Calculated properties

The P-Ti pair (PC–TiSi) in 4H-SiC (4H polytype, charge 0, spin 1/2, on the quasi-cubic site of C and the quasi-cubic site of Si, about Cs symmetry, nucleus: Si with 4 C at 1.83 to 1.90 Å, 3.23 Å from the atom with the most spin, mean of 2 alike) was studied in PBEsol on HSE06 geometries (remark: not fully relaxed), where its net spin on the atom (in its Voronoi cell) equals 0.008 electrons.
The Si-Si pair (SiHf–SiHf) in ferroelectric orthorhombic HfO2 (charge -1, spin 1/2, about C1 symmetry, nucleus: O with 1 Si at 1.67 Å and 2 Hf at 2.05 to 2.24 Å, 1.67 Å from the atom with the most spin) was studied in r²SCAN on HSE06 geometries (remark: this charge is never the stable one; the electron may be partly the host's own), where its net spin on the atom (in its Voronoi cell) equals 0.043 electrons.